Sc6CoAg2 [Amm2], neutral Ag vacancy, 27-atom cell, from the pure elements
functional: PET-MAD-S 1.6 (machine-learned potential)
formation enthalpy: 1.41 eV

Na1 P1 Rb2 [No. 194]
functional: PET-OMAD-S (machine-learned potential)
cell volume per atom: 33.1 Å^3/atom

MgCd7Si4 [P-43m]
functional: PET-OMAD-S (machine-learned potential)
bulk modulus B0: 63 GPa

IrRh2Co4 [C2/m], Ni substituting for Rh, 1 in 10
functional: GGA-PBEsol
DOS within ~0.4 eV of EF: 1.410 states/eV per atom
degree of spin polarisation around EF: -18.72 %
M_tot per cell: 35.94 μB
maximum local spin moment: 1.727 μB

Cd1 Hg2 Te4 Zn1 [No. 8]
functional: PET-OMAD-S (machine-learned potential)
cell volume per atom: 32.8 Å^3/atom

CoSn2 [I4/mcm], Ni substituting for Sn, 6.25% Ni
functional: r²SCAN
DOS within ~0.4 eV of EF: 0.638 states/eV per atom

Cl6 Cs1 In1 Zn1 [No. 149]
functional: HSE
calculated Eg^dir: 5.181 eV
directionally averaged hole effective mass (harmonic mean): 2.683 mₑ

Au5 Ba1 [No. 191], (10-10) slab, d_slab = 12.0 Å
functional: HSE
remark: doubtful: it includes the strain energy of another functional's geometry
surface energy: 0.84 J/m2

Co1 Ir2 Ti4 [No. 166]
functional: HISS
net magnetic moment μ: 0.14 μB/atom

Mg1 Se4 Si1 Tl2 [No. 121]
functional: MVS
directionally averaged hole effective mass (harmonic mean): 0.552 mₑ

C7 Ta4 Zr3 [No. 12]
functional: GGA-PBEsol
DOS within ~0.4 eV of EF: 0.271 states/eV per atom

Ru4 Ta1 Ti3 [No. 123], (110) slab, d_slab = 4.3 Å
functional: HSE
remark: doubtful: it includes the strain energy of another functional's geometry
surface energy: 2.65 J/m2